{"compound": "YAu4Ag", "space_group": "F-43m", "system": "indium-on-gold substitution (In_Au), 1 in 16", "method": "DFT (LDA)", "DOS near EF (about ±0.4 eV) [states/eV per atom]": 0.450}
{"compound": "TiTaSi4", "space_group": "C2", "method": "DFT-PBEsol", "DOS near EF (about ±0.4 eV) [states/eV per atom]": 0.419}
{"compound": "rock-salt ScN", "space_group": "Fm-3m", "system": "neutral scandium vacancy defect (Vac_Sc), 32-atom cell", "method": "DFT (LDA)", "DOS near EF (about ±0.4 eV) [states/eV per atom]": 0.255}
{"compound": "HfZrSiGe", "space_group": "Pmn21", "method": "DFT-PBEsol", "DOS near EF (about ±0.4 eV) [states/eV per atom]": 0.282}
{"compound": "pyrite-type PdSe2", "method": "rev-vdW-DF2", "DOS near EF (about ±0.4 eV) [states/eV per atom]": 0.573}
{"compound": "ordered Sn0.5Ge0.25Si0.25", "space_group": "R3m", "method": "DFT-r2SCAN", "DOS near EF (about ±0.4 eV) [states/eV per atom]": 0.154}
{"compound": "HfPtSe4", "space_group": "P-3m1", "method": "optB88-vdW", "DOS near EF (about ±0.4 eV) [states/eV per atom]": 0.118}
{"compound": "Ca3Rh4Sn13", "space_group": "Pm-3n", "system": "Pb substituting for Sn (12-fold site), 1 in 26", "method": "TPSS", "DOS near EF (about ±0.4 eV) [states/eV per atom]": 0.404}
{"compound": "IrCoGeSi", "space_group": "P21", "system": "neutral iridium antisite on the cobalt site (Ir_Co), 32-atom cell", "method": "DFT-r2SCAN", "DOS near EF (about ±0.4 eV) [states/eV per atom]": 0.368}
{"compound": "AuCo2NiSn4", "space_group": "P2/m", "method": "DFT-r2SCAN", "DOS near EF (about ±0.4 eV) [states/eV per atom]": 0.488}
{"compound": "NbRuAl2", "space_group": "I-4m2", "system": "zirconium-on-niobium substitution (Zr_Nb), 20% Zr", "method": "DFT-PBE", "DOS near EF (about ±0.4 eV) [states/eV per atom]": 0.477}
{"compound": "LaZn3PbSi", "space_group": "P63/mmc", "method": "DFT-r2SCAN", "remark": "doubtful", "DOS near EF (about ±0.4 eV) [states/eV per atom]": 0.423}